DFT results

C5H4N2O3Se2 (space group P-1, no. 2) / HSE06+D3 / V/N 12 Å3/atom
KNaRbSb (space group P63mc, no. 186) / r2SCAN / E_f -0.6 eV atom⁻¹
AgAlSnTe4 (space group I-4) / MACE-MPA-0 (machine-learned potential) / elastic stiffness c44 18.55 GPa / polycrystalline Poisson's ratio ν (Hill average) 0.282 / polycrystalline longitudinal sound velocity 2.832 km s⁻¹ / polycrystalline transverse sound velocity 1.560 km s⁻¹ / Debye temperature from elastic constants 158.7 K
Cd3Mg3S2Te4 (space group Pm, no. 6) / PBE0 / calculated bandgap 2.4 eV